Relaxed structures from a DFT study of Fe on Si's site at the C core of the basal 90° Shockley partial in SiC (P63mc)

They can include metastable forms and reference structures, such as a clean host or a free molecule. Learned potentials proposed many of the starting structures, and made any amorphous part.

The defect in the dipole's cell (C448FeSi447, charge -1, net moment 3 μB), relaxed in r2SCAN:
896
Lattice="19.5527 -20.1928 -1.5565 17.7566 20.1928 1.5522 0 0 12.3107" pbc="T T T"
Si 8.943 -2.371 -0.165
C 8.884 -5.508 -0.061
C 17.583 -17.964 -0.016
Si 19.377 -17.344 -0.013
C 19.459 -15.45 -0.013
Si 15.943 -14.794 -0.012
Si 21.251 -14.828 -0.015
C 15.972 -12.904 -0.012
C 21.286 -12.923 -0.015
Si 14.207 -12.273 -0.012
Si 19.516 -12.289 -0.013
Si 24.857 -12.313 -0.021
C 14.204 -10.4 -0.013
C 19.521 -10.396 -0.012
C 24.866 -10.398 -0.015
Si 12.428 -9.787 -0.014
Si 17.743 -9.764 -0.011
Si 23.085 -9.757 -0.012
Si 28.434 -9.759 -0.015
C 12.408 -7.913 -0.019
C 17.718 -7.871 -0.01
C 23.075 -7.845 -0.009
C 28.442 -7.828 -0.009
Si 8.88 -7.353 -0.035
Si 14.166 -7.277 -0.012
Si 19.488 -7.24 -0.009
Si 24.857 -7.198 -0.008
Si 30.234 -7.203 -0.017
C 14.122 -5.4 -0.009
C 19.433 -5.35 -0.007
C 24.827 -5.285 -0.003
C 30.259 -5.285 -0.021
Si 10.633 -4.878 -0.017
Si 5.404 -4.825 -0.02
Si 15.865 -4.743 -0.006
Si 21.198 -4.706 -0.008
Si 32.081 -4.687 -0.012
Si 26.617 -4.617 0.031
C 5.481 -2.954 -0.015
C 10.633 -3.047 -0.001
C 15.762 -2.853 0.001
C 21.082 -2.811 -0.01
C 32.162 -2.782 -0.018
Si 3.792 -2.243 0.006
Si 13.971 -2.245 0.004
Si 19.26 -2.197 -0.005
Si 24.639 -2.116 0.012
Si 30.375 -2.106 -0.03
C 13.765 -0.358 0.027
C 19.052 -0.312 -0.002
C 36.013 -0.303 -0.008
C 26.562 -2.683 0.091
C 4.062 -0.355 0.065
Si 5.981 0.215 0.084
Si 11.961 0.247 0.078
Si 27.17 0.537 0.371
Si 9.401 0.22 1.247
C 8.061 -3.04 1.375
Si 25.078 0.533 1.404
C 8.98 2.107 1.437
C 20.237 -17.981 1.528
C 22.126 -15.469 1.525
C 16.81 -15.432 1.526
Si 23.929 -14.859 1.517
Si 18.59 -14.809 1.525
C 13.327 -12.882 1.528
C 18.625 -12.912 1.526
C 23.957 -12.942 1.519
Si 16.859 -12.281 1.526
Si 22.183 -12.299 1.524
C 11.549 -10.41 1.526
C 16.86 -10.397 1.526
C 22.192 -10.396 1.526
C 27.541 -10.405 1.523
Si 9.772 -9.807 1.524
Si 15.083 -9.773 1.527
Si 20.409 -9.763 1.528
Si 25.761 -9.755 1.525
C 9.763 -7.945 1.512
C 15.06 -7.89 1.525
C 20.39 -7.862 1.53
C 25.761 -7.831 1.53
Si 11.525 -7.32 1.526
Si 16.821 -7.254 1.529
Si 22.166 -7.226 1.53
Si 27.548 -7.187 1.535
C 6.253 -5.469 1.516
C 11.503 -5.461 1.53
C 16.767 -5.369 1.532
C 22.116 -5.331 1.532
C 27.555 -5.266 1.547
Si 8.023 -4.882 1.46
Si 13.234 -4.78 1.531
Si 18.521 -4.725 1.532
Si 23.889 -4.676 1.534
Si 29.383 -4.654 1.532
C 2.884 -2.876 1.537
C 13.159 -2.891 1.545
C 18.406 -2.832 1.535
C 23.773 -2.781 1.536
C 29.453 -2.757 1.533
Si 6.365 -2.367 1.522
Si 11.385 -2.298 1.531
Si 16.601 -2.214 1.542
Si 21.934 -2.175 1.533
Si 33.117 -2.172 1.525
C 1.346 -0.319 1.546
C 21.69 -0.293 1.531
C 33.361 -0.279 1.499
Si 19.89 0.328 1.541
Si 35.164 0.337 1.521
Si 29.927 0.396 1.524
C 3.365 2.189 1.543
C 19.726 2.22 1.543
Si 5.205 2.781 1.527
Si 10.759 2.766 1.523
Si 16.155 2.823 1.549
Si 21.469 2.864 1.541
Si 31.861 2.895 1.543
C 5.259 4.69 1.53
C 10.697 4.671 1.535
C 16.073 4.715 1.545
C 21.398 4.748 1.546
C 31.923 4.781 1.542
Si 7.067 5.307 1.506
Si 12.475 5.322 1.541
Si 17.84 5.355 1.544
Si 28.428 5.458 1.548
C 7.081 7.234 1.528
C 12.449 7.235 1.541
C 17.801 7.251 1.544
C 23.12 7.279 1.547
C 28.427 7.322 1.542
Si 10.658 7.859 1.539
Si 16.016 7.872 1.544
Si 21.343 7.885 1.544
Si 26.652 7.915 1.548
C 10.66 9.779 1.543
C 16.008 9.767 1.544
C 21.328 9.761 1.542
C 26.644 9.774 1.538
Si 14.231 10.406 1.545
Si 19.558 10.394 1.543
Si 24.867 10.38 1.539
C 24.864 12.244 1.534
C 14.251 12.312 1.547
C 19.569 12.282 1.543
Si 16.04 12.931 1.546
Si 21.345 12.893 1.54
C 16.094 14.824 1.548
C 21.384 14.77 1.541
Si 17.892 15.449 1.547
Si 16.258 17.995 1.549
Si 27.66 -2.092 1.607
C 11.164 -0.408 1.618
C 16.386 -0.329 1.558
Si 3.162 0.296 1.556
Si 14.561 0.29 1.583
C 14.387 2.184 1.555
C 30.085 2.289 1.558
C 24.912 2.385 1.552
Si 26.664 2.991 1.602
C 26.667 4.845 1.573
Si 23.148 5.402 1.551
C 18.003 17.344 1.552
C 28.156 -0.238 1.737
C 6.749 -0.533 1.75
C 8.27 -0.533 2.487
Si 8.799 -2.358 2.912
Si 8.88 -7.341 3.046
C 8.875 -5.484 3.023
Si 24.68 -2.12 3.045
C 24.409 -0.238 3.001
C 30.82 -0.247 3.014
Si 22.552 0.359 3.05
Si 7.95 2.723 2.972
C 7.959 4.648 3.03
C 17.579 -17.964 3.064
Si 19.375 -17.343 3.066
C 19.457 -15.449 3.065
Si 15.953 -14.781 3.066
Si 21.249 -14.827 3.064
C 15.979 -12.896 3.066
C 21.285 -12.922 3.063
Si 14.21 -12.275 3.068
Si 19.515 -12.289 3.065
Si 24.858 -12.315 3.058
C 14.207 -10.403 3.067
C 19.52 -10.396 3.067
C 24.867 -10.399 3.064
Si 12.431 -9.792 3.064
Si 17.742 -9.766 3.067
Si 23.085 -9.758 3.066
Si 28.434 -9.758 3.065
C 12.415 -7.924 3.06
C 17.717 -7.873 3.068
C 23.075 -7.845 3.068
C 28.442 -7.828 3.074
Si 14.169 -7.28 3.064
Si 19.486 -7.241 3.069
Si 24.858 -7.2 3.068
Si 30.234 -7.203 3.076
C 14.128 -5.403 3.065
C 19.431 -5.352 3.071
C 24.83 -5.289 3.069
C 30.261 -5.286 3.084
Si 5.406 -4.824 3.062
Si 10.611 -4.827 3.051
Si 15.868 -4.743 3.072
Si 21.195 -4.708 3.071
Si 32.087 -4.695 3.073
Si 26.62 -4.62 3.076
C 5.488 -2.949 3.069
C 10.568 -2.935 3.06
C 15.766 -2.851 3.08
C 21.076 -2.816 3.071
C 32.182 -2.8 3.077
C 26.57 -2.687 3.078
Si 3.782 -2.252 3.075
Si 13.973 -2.242 3.088
Si 19.257 -2.199 3.075
Si 30.412 -2.11 3.069
C 3.971 -0.354 3.103
C 13.707 -0.361 3.146
C 19.042 -0.315 3.074
C 36 -0.302 3.071
Si 5.769 0.234 3.131
Si 0.506 0.32 3.087
Si 17.241 0.312 3.087
Si 32.565 0.362 3.051
C 6.076 2.128 3.061
C 11.672 2.128 3.095
C 17.073 2.205 3.084
C 22.355 2.245 3.082
C 32.713 2.256 3.075
C 27.529 2.377 3.148
Si 2.498 2.825 3.085
Si 13.456 2.787 3.095
Si 18.826 2.843 3.08
Si 24.072 2.928 3.101
Si 34.49 2.871 3.074
Si 29.279 2.999 3.093
C 13.383 4.687 3.083
C 18.744 4.73 3.082
C 24.032 4.799 3.101
C 29.302 4.851 3.082
Si 9.763 5.283 3.067
Si 15.16 5.338 3.084
Si 20.502 5.372 3.083
Si 25.784 5.443 3.107
Si 31.073 5.437 3.081
C 9.761 7.214 3.076
C 15.125 7.242 3.083
C 20.465 7.26 3.083
C 25.771 7.309 3.091
Si 7.98 7.864 3.07
Si 13.335 7.864 3.083
Si 18.685 7.877 3.082
Si 23.995 7.901 3.086
Si 29.312 7.92 3.082
C 13.334 9.771 3.084
C 18.672 9.763 3.082
C 23.983 9.765 3.079
Si 11.554 10.423 3.082
Si 16.899 10.4 3.083
Si 22.211 10.386 3.08
C 11.568 12.347 3.085
C 16.918 12.297 3.084
C 22.215 12.264 3.079
Si 18.699 12.917 3.083
Si 23.989 12.861 3.073
Si 13.366 12.954 3.084
C 18.751 14.805 3.085
C 13.41 14.854 3.084
Si 20.538 15.424 3.081
Si 15.221 15.468 3.085
C 15.326 17.366 3.086
Si 18.912 17.978 3.091
Si 11.832 0.227 3.2
Si 27.877 0.564 3.444
Si 8.329 0.212 4.292
C 8.051 -3.01 4.5
Si 29.971 0.541 4.472
C 8.796 2.084 4.504
C 20.237 -17.98 4.605
C 22.125 -15.468 4.602
C 16.808 -15.434 4.605
Si 23.929 -14.857 4.598
Si 18.589 -14.811 4.605
C 13.324 -12.889 4.606
C 18.625 -12.913 4.605
C 23.957 -12.941 4.597
Si 16.859 -12.28 4.606
Si 22.183 -12.299 4.602
C 11.55 -10.41 4.603
C 16.86 -10.396 4.607
C 22.192 -10.396 4.604
C 27.54 -10.407 4.6
Si 9.773 -9.809 4.599
Si 15.084 -9.772 4.605
Si 20.41 -9.762 4.605
Si 25.761 -9.755 4.603
C 9.764 -7.948 4.585
C 15.059 -7.888 4.605
C 20.391 -7.86 4.607
C 25.76 -7.829 4.608
Si 11.525 -7.319 4.59
Si 16.82 -7.254 4.607
Si 22.168 -7.224 4.607
Si 27.543 -7.178 4.613
C 6.254 -5.471 4.593
C 11.502 -5.456 4.584
C 16.767 -5.369 4.611
C 22.123 -5.325 4.609
C 27.533 -5.242 4.625
Si 8.016 -4.869 4.558
Si 13.242 -4.793 4.605
Si 18.521 -4.725 4.611
Si 23.901 -4.669 4.607
Si 29.338 -4.603 4.609
C 2.882 -2.871 4.614
C 13.177 -2.915 4.616
C 18.407 -2.833 4.615
C 23.806 -2.766 4.599
C 29.336 -2.628 4.605
Si 11.408 -2.359 4.628
Si 6.368 -2.304 4.604
Si 16.605 -2.215 4.62
Si 21.946 -2.173 4.604
Si 33.128 -2.173 4.608
C 1.354 -0.319 4.634
C 16.405 -0.329 4.628
C 21.691 -0.294 4.581
C 33.361 -0.281 4.605
Si 14.594 0.29 4.647
Si 19.888 0.327 4.603
Si 35.162 0.337 4.615
Si 25.118 0.386 4.6
C 3.371 2.185 4.629
C 14.403 2.184 4.627
C 19.721 2.219 4.618
C 24.959 2.284 4.633
C 30.143 2.391 4.621
Si 10.684 2.686 4.604
Si 5.21 2.776 4.623
Si 16.163 2.826 4.624
Si 21.463 2.864 4.618
Si 31.895 2.937 4.617
C 10.658 4.624 4.613
C 5.261 4.685 4.613
C 16.076 4.716 4.621
C 21.395 4.749 4.621
C 26.665 4.832 4.649
C 31.943 4.809 4.618
Si 7.069 5.295 4.589
Si 12.454 5.298 4.619
Si 17.842 5.356 4.621
Si 23.142 5.414 4.627
Si 28.428 5.447 4.631
C 7.083 7.225 4.605
C 12.438 7.22 4.619
C 17.802 7.251 4.621
C 23.116 7.287 4.624
C 28.428 7.315 4.623
Si 10.654 7.857 4.616
Si 16.016 7.872 4.621
Si 21.34 7.888 4.622
Si 26.653 7.913 4.626
C 10.659 9.777 4.619
C 16.008 9.767 4.621
C 21.327 9.763 4.62
C 26.644 9.771 4.616
Si 14.231 10.407 4.621
Si 19.557 10.395 4.621
Si 24.869 10.381 4.617
C 24.866 12.247 4.611
C 14.251 12.314 4.622
C 19.569 12.283 4.621
Si 16.04 12.931 4.622
Si 21.345 12.894 4.619
C 16.093 14.825 4.624
C 21.385 14.772 4.619
Si 17.89 15.45 4.623
C 17.999 17.348 4.628
Si 16.252 17.995 4.626
Si 27.379 -2.064 4.673
C 6.582 -0.409 4.677
Si 3.175 0.293 4.657
Si 26.67 2.972 4.676
C 11.03 -0.529 4.833
C 26.894 -0.232 4.798
C 9.492 -0.55 5.491
Si 8.963 -2.377 5.977
C 17.583 -17.965 6.14
Si 19.378 -17.344 6.145
C 19.46 -15.45 6.144
Si 15.943 -14.795 6.143
Si 21.251 -14.828 6.143
C 15.972 -12.904 6.143
C 21.287 -12.923 6.142
Si 14.207 -12.273 6.143
Si 19.516 -12.289 6.143
Si 24.858 -12.314 6.136
C 14.204 -10.4 6.143
C 19.521 -10.396 6.144
C 24.866 -10.398 6.141
Si 12.428 -9.787 6.142
Si 17.743 -9.764 6.145
Si 23.085 -9.758 6.143
Si 28.434 -9.759 6.14
C 12.409 -7.914 6.138
C 17.718 -7.871 6.146
C 23.075 -7.845 6.146
C 28.442 -7.828 6.147
Si 8.881 -7.353 6.12
Si 14.167 -7.278 6.145
Si 19.488 -7.241 6.147
Si 24.857 -7.199 6.147
Si 30.234 -7.203 6.138
C 8.886 -5.507 6.093
C 14.124 -5.402 6.149
C 19.433 -5.35 6.149
C 30.259 -5.286 6.134
Si 10.637 -4.881 6.138
Si 5.402 -4.823 6.128
Si 21.198 -4.706 6.147
Si 32.081 -4.687 6.143
C 10.644 -3.051 6.149
C 5.473 -2.947 6.12
C 21.082 -2.811 6.146
C 32.162 -2.782 6.138
Si 30.375 -2.106 6.126
C 24.232 -0.262 6.104
C 36.012 -0.304 6.147
C 30.643 -0.215 6.079
Si 22.488 0.349 6.13
Si 32.499 0.372 6.123
C 11.694 2.127 6.145
Si 7.957 2.722 6.093
C 7.961 4.649 6.126
Si 9.762 5.284 6.149
Si 7.98 7.863 6.148
C 24.827 -5.285 6.152
Si 15.868 -4.745 6.151
Si 26.617 -4.617 6.186
C 15.767 -2.854 6.159
C 26.562 -2.683 6.247
Si 3.781 -2.244 6.157
Si 13.978 -2.249 6.163
Si 19.26 -2.197 6.152
Si 24.639 -2.116 6.168
C 4.035 -0.352 6.21
C 13.778 -0.362 6.189
C 19.054 -0.312 6.155
Si 11.979 0.233 6.234
Si 0.504 0.32 6.165
Si 17.238 0.312 6.17
C 6.101 2.133 6.177
C 17.071 2.205 6.165
C 22.347 2.245 6.153
C 32.701 2.258 6.154
C 27.516 2.353 6.227
Si 2.497 2.828 6.166
Si 13.466 2.797 6.156
Si 18.826 2.84 6.16
Si 24.066 2.932 6.155
Si 29.27 2.947 6.175
Si 34.486 2.868 6.156
C 13.386 4.693 6.158
C 18.744 4.728 6.16
C 24.03 4.8 6.159
C 29.295 4.82 6.168
Si 15.162 5.34 6.158
Si 20.502 5.371 6.161
Si 25.784 5.441 6.181
Si 31.066 5.426 6.159
C 9.762 7.215 6.154
C 15.127 7.243 6.159
C 20.465 7.259 6.161
C 25.771 7.307 6.167
Si 13.336 7.862 6.157
Si 18.684 7.877 6.16
Si 23.994 7.9 6.163
Si 29.312 7.921 6.16
C 13.335 9.769 6.158
C 18.672 9.763 6.159
C 23.983 9.765 6.157
Si 11.556 10.417 6.159
Si 16.899 10.4 6.16
Si 22.211 10.386 6.158
C 11.574 12.336 6.163
C 16.917 12.298 6.161
C 22.215 12.264 6.156
Si 18.698 12.917 6.16
Si 23.99 12.86 6.151
Si 13.369 12.951 6.163
C 18.749 14.806 6.161
C 13.416 14.85 6.166
Si 20.536 15.426 6.16
Si 15.224 15.467 6.164
C 15.333 17.365 6.167
Si 18.909 17.978 6.169
Si 5.905 0.229 6.26
Si 27.17 0.537 6.526
Si 9.379 0.208 7.332
C 8.055 -3.036 7.516
Si 8.022 -4.878 7.613
Si 25.078 0.533 7.559
C 8.982 2.108 7.558
C 20.238 -17.982 7.686
C 22.127 -15.47 7.683
C 16.809 -15.432 7.681
Si 23.932 -14.86 7.678
Si 18.59 -14.809 7.681
C 13.327 -12.882 7.683
C 18.625 -12.912 7.681
C 23.958 -12.943 7.677
Si 16.859 -12.28 7.681
Si 22.184 -12.299 7.68
C 11.549 -10.41 7.682
C 16.86 -10.397 7.682
C 22.192 -10.396 7.682
C 27.541 -10.405 7.678
Si 9.772 -9.807 7.679
Si 15.083 -9.773 7.683
Si 20.41 -9.763 7.683
Si 25.762 -9.755 7.68
C 9.763 -7.945 7.666
C 15.06 -7.89 7.683
C 20.39 -7.862 7.685
C 25.761 -7.831 7.685
Si 11.524 -7.319 7.683
Si 16.821 -7.254 7.685
Si 22.166 -7.226 7.685
Si 27.548 -7.187 7.69
C 6.251 -5.47 7.665
C 11.501 -5.459 7.687
C 16.767 -5.369 7.689
C 22.116 -5.331 7.687
C 27.555 -5.266 7.702
Si 13.232 -4.779 7.687
Si 18.521 -4.725 7.689
Si 23.889 -4.676 7.689
Si 29.384 -4.654 7.688
C 2.883 -2.877 7.692
C 13.155 -2.89 7.7
C 18.406 -2.832 7.692
C 23.773 -2.781 7.692
C 29.454 -2.757 7.688
Si 6.348 -2.377 7.66
Si 11.378 -2.3 7.686
Si 16.6 -2.214 7.7
Si 21.935 -2.175 7.689
Si 33.118 -2.172 7.681
C 1.345 -0.32 7.704
C 16.386 -0.328 7.718
C 21.691 -0.293 7.687
C 33.361 -0.279 7.655
Si 3.161 0.294 7.723
Si 14.559 0.29 7.745
Si 19.891 0.328 7.698
Si 35.165 0.336 7.678
Si 29.927 0.395 7.679
C 3.365 2.188 7.705
C 14.387 2.183 7.707
C 19.726 2.22 7.699
C 30.085 2.289 7.713
C 24.912 2.385 7.707
Si 5.205 2.781 7.707
Si 10.755 2.763 7.674
Si 16.155 2.823 7.702
Si 21.469 2.864 7.696
Si 31.861 2.895 7.698
C 5.259 4.69 7.692
C 10.695 4.669 7.689
C 16.072 4.715 7.698
C 21.398 4.748 7.701
C 26.667 4.845 7.729
C 31.923 4.781 7.698
Si 7.067 5.302 7.671
Si 12.473 5.321 7.698
Si 17.84 5.355 7.698
Si 23.148 5.402 7.707
Si 28.428 5.458 7.703
C 7.081 7.231 7.683
C 12.448 7.234 7.697
C 17.801 7.251 7.698
C 23.12 7.279 7.702
C 28.428 7.322 7.698
Si 10.657 7.858 7.694
Si 16.015 7.872 7.698
Si 21.343 7.885 7.699
Si 26.652 7.914 7.703
C 10.66 9.778 7.697
C 16.008 9.767 7.698
C 21.328 9.761 7.697
C 26.644 9.773 7.694
Si 14.231 10.406 7.698
Si 19.558 10.394 7.698
Si 24.867 10.38 7.694
C 24.865 12.244 7.688
C 14.251 12.312 7.701
C 19.569 12.283 7.698
Si 16.04 12.931 7.701
Si 21.345 12.894 7.696
C 16.094 14.824 7.703
C 21.382 14.771 7.695
Si 17.891 15.449 7.702
C 18.002 17.345 7.707
Si 16.256 17.995 7.705
Si 27.66 -2.092 7.763
C 6.687 -0.544 7.838
C 11.132 -0.413 7.753
Si 26.664 2.99 7.758
C 28.156 -0.238 7.893
C 8.172 -0.52 8.488
Si 8.772 -2.306 9.06
C 17.578 -17.964 9.219
Si 19.374 -17.343 9.222
C 19.457 -15.449 9.22
Si 15.953 -14.781 9.221
Si 21.249 -14.827 9.219
C 15.978 -12.896 9.222
C 21.285 -12.922 9.219
Si 14.21 -12.275 9.223
Si 19.515 -12.289 9.221
Si 24.861 -12.316 9.213
C 14.206 -10.402 9.222
C 19.52 -10.396 9.222
C 24.868 -10.399 9.219
Si 12.431 -9.791 9.22
Si 17.742 -9.766 9.222
Si 23.086 -9.758 9.221
Si 28.434 -9.758 9.22
C 12.414 -7.923 9.216
C 17.717 -7.873 9.224
C 23.075 -7.845 9.223
C 28.442 -7.827 9.229
Si 8.879 -7.34 9.2
Si 14.168 -7.278 9.22
Si 19.487 -7.241 9.224
Si 24.858 -7.2 9.224
Si 30.234 -7.203 9.231
C 8.872 -5.485 9.174
C 14.125 -5.4 9.223
C 19.431 -5.351 9.227
C 24.83 -5.288 9.225
C 30.261 -5.286 9.239
Si 5.404 -4.831 9.213
Si 10.602 -4.817 9.205
Si 15.865 -4.741 9.228
Si 21.195 -4.708 9.226
Si 32.087 -4.695 9.229
Si 26.62 -4.62 9.231
C 5.486 -2.968 9.213
C 10.548 -2.921 9.21
C 15.758 -2.849 9.236
C 21.076 -2.816 9.227
C 32.182 -2.8 9.233
C 26.57 -2.687 9.234
Si 3.787 -2.251 9.231
Si 13.961 -2.238 9.245
Si 19.257 -2.198 9.231
Si 24.68 -2.12 9.2
Si 30.413 -2.11 9.225
C 19.042 -0.314 9.23
C 36.002 -0.302 9.229
C 24.409 -0.238 9.157
C 30.82 -0.247 9.169
Si 0.51 0.318 9.247
Si 17.24 0.313 9.244
Si 22.552 0.359 9.205
Si 32.565 0.362 9.206
C 6.101 2.111 9.225
C 11.674 2.138 9.245
C 17.072 2.206 9.239
C 22.355 2.245 9.237
C 32.713 2.256 9.231
Si 7.994 2.686 9.155
Si 2.501 2.823 9.247
Si 13.456 2.789 9.246
Si 18.825 2.843 9.236
Si 34.49 2.871 9.23
Si 29.279 2.999 9.248
C 7.968 4.643 9.182
C 13.386 4.691 9.238
C 18.743 4.73 9.237
C 29.302 4.851 9.238
Si 9.768 5.286 9.226
Si 15.161 5.339 9.238
Si 20.502 5.372 9.238
Si 31.073 5.437 9.236
C 9.764 7.218 9.231
C 15.127 7.244 9.237
C 20.465 7.26 9.238
C 25.771 7.309 9.246
Si 7.982 7.863 9.226
Si 13.339 7.869 9.237
Si 18.684 7.877 9.237
Si 23.995 7.901 9.241
Si 29.312 7.92 9.237
C 13.335 9.775 9.237
C 18.672 9.763 9.237
C 23.983 9.765 9.234
Si 11.554 10.423 9.237
Si 16.899 10.4 9.237
Si 22.21 10.386 9.235
C 11.569 12.348 9.24
C 16.917 12.297 9.239
C 22.214 12.263 9.233
Si 18.699 12.916 9.238
Si 23.988 12.862 9.226
Si 13.367 12.954 9.239
C 18.75 14.805 9.24
C 13.411 14.854 9.24
Si 20.537 15.423 9.237
Si 15.222 15.468 9.241
C 15.327 17.366 9.242
Si 18.911 17.978 9.247
C 3.983 -0.357 9.26
C 13.68 -0.358 9.3
Si 5.819 0.204 9.298
C 27.528 2.377 9.304
Si 24.072 2.928 9.257
C 24.032 4.799 9.256
Si 25.784 5.443 9.262
Si 11.782 0.239 9.35
Si 27.877 0.564 9.599
Fe 8.448 0.201 10.379
Si 29.971 0.541 10.627
Si 23.931 -14.858 10.747
C 9.763 -7.947 10.739
Si 11.522 -7.315 10.745
C 6.254 -5.471 10.75
C 11.496 -5.451 10.737
Si 8.019 -4.866 10.71
C 8.053 -3.011 10.656
C 21.691 -0.293 10.736
C 8.912 2.177 10.677
Si 7.08 5.286 10.744
C 20.237 -17.98 10.759
C 22.126 -15.467 10.755
C 16.807 -15.434 10.76
Si 18.589 -14.811 10.76
C 13.324 -12.889 10.762
C 18.625 -12.913 10.76
C 23.958 -12.942 10.751
Si 16.859 -12.28 10.761
Si 22.184 -12.299 10.756
C 11.55 -10.41 10.758
C 16.859 -10.396 10.762
C 22.192 -10.396 10.759
C 27.54 -10.406 10.755
Si 9.773 -9.808 10.754
Si 15.083 -9.771 10.76
Si 20.41 -9.762 10.761
Si 25.762 -9.754 10.758
C 15.059 -7.888 10.76
C 20.392 -7.86 10.762
C 25.76 -7.828 10.763
Si 16.82 -7.253 10.762
Si 22.169 -7.223 10.762
Si 27.544 -7.177 10.768
C 16.766 -5.368 10.765
C 22.123 -5.325 10.764
C 27.533 -5.242 10.781
Si 13.233 -4.786 10.76
Si 18.52 -4.725 10.766
Si 23.901 -4.669 10.762
Si 29.338 -4.603 10.764
C 2.889 -2.873 10.772
C 13.157 -2.904 10.771
C 18.404 -2.832 10.77
C 23.807 -2.766 10.755
C 29.336 -2.628 10.76
Si 6.358 -2.329 10.757
Si 11.377 -2.346 10.785
Si 16.601 -2.213 10.774
Si 21.946 -2.173 10.759
Si 33.128 -2.173 10.763
Si 27.379 -2.064 10.829
C 6.586 -0.498 10.826
C 1.364 -0.32 10.792
C 16.397 -0.328 10.781
C 33.362 -0.281 10.761
Si 3.196 0.288 10.815
Si 14.581 0.293 10.798
Si 19.889 0.328 10.758
Si 35.163 0.337 10.77
Si 25.118 0.386 10.755
C 3.381 2.182 10.786
C 14.4 2.187 10.782
C 19.721 2.22 10.773
C 24.959 2.284 10.788
C 30.143 2.391 10.776
Si 10.704 2.736 10.758
Si 5.231 2.762 10.777
Si 16.161 2.827 10.778
Si 21.463 2.864 10.773
Si 31.894 2.937 10.772
Si 26.67 2.972 10.831
C 5.269 4.678 10.769
C 10.69 4.665 10.77
C 16.077 4.718 10.776
C 21.395 4.749 10.777
C 26.665 4.832 10.804
C 31.943 4.809 10.773
Si 12.467 5.319 10.774
Si 17.842 5.357 10.776
Si 23.142 5.414 10.783
Si 28.428 5.447 10.786
C 7.086 7.223 10.761
C 12.448 7.235 10.774
C 17.802 7.252 10.776
C 23.116 7.287 10.779
C 28.427 7.315 10.778
Si 10.658 7.86 10.771
Si 16.017 7.873 10.776
Si 21.34 7.888 10.777
Si 26.652 7.913 10.782
C 10.66 9.78 10.774
C 16.008 9.768 10.776
C 21.327 9.763 10.775
C 26.644 9.772 10.771
Si 14.231 10.409 10.776
Si 19.556 10.394 10.776
Si 24.868 10.382 10.772
C 24.865 12.249 10.765
C 14.251 12.315 10.778
C 19.568 12.282 10.776
Si 16.04 12.932 10.778
Si 21.344 12.892 10.774
C 16.094 14.826 10.779
C 21.382 14.768 10.774
Si 17.891 15.45 10.78
C 18.002 17.347 10.785
Si 16.254 17.995 10.783
C 10.96 -0.516 11.01
C 26.894 -0.232 10.954
C 9.443 -0.542 11.813
C 30.642 -0.215 12.234
Si 8.001 2.707 12.226
C 24.232 -0.262 12.259
Si 0.506 0.32 12.317
Si 17.235 0.313 12.322
Si 22.488 0.35 12.285
Si 32.498 0.372 12.278
C 6.132 2.122 12.324
C 11.701 2.143 12.305
C 17.069 2.206 12.32
C 22.347 2.245 12.308
C 32.701 2.258 12.309
Si 2.498 2.827 12.316
Si 13.469 2.803 12.315
Si 18.825 2.841 12.316
Si 24.066 2.932 12.31
Si 29.27 2.947 12.331
Si 34.486 2.868 12.311
C 7.972 4.652 12.288
C 13.392 4.699 12.314
C 18.743 4.729 12.316
C 24.03 4.801 12.314
C 29.295 4.82 12.324
Si 9.77 5.293 12.3
Si 15.165 5.343 12.315
Si 20.502 5.371 12.316
Si 25.784 5.441 12.336
Si 31.066 5.426 12.314
C 9.765 7.223 12.31
C 15.129 7.245 12.315
C 20.465 7.259 12.316
C 25.771 7.307 12.323
Si 7.981 7.864 12.302
Si 13.34 7.868 12.313
Si 18.684 7.877 12.316
Si 23.995 7.9 12.318
Si 29.312 7.921 12.315
C 13.337 9.773 12.315
C 18.672 9.763 12.315
C 23.983 9.765 12.312
Si 11.557 10.419 12.315
Si 16.899 10.4 12.316
Si 22.211 10.386 12.313
C 11.574 12.337 12.318
C 16.917 12.298 12.317
C 22.215 12.263 12.312
Si 18.699 12.917 12.316
Si 23.99 12.862 12.306
Si 13.369 12.951 12.319
C 18.751 14.806 12.317
C 13.416 14.85 12.322
Si 20.539 15.425 12.316
Si 15.225 15.467 12.32
C 15.334 17.365 12.322
Si 18.916 17.978 12.327
C 27.516 2.353 12.383
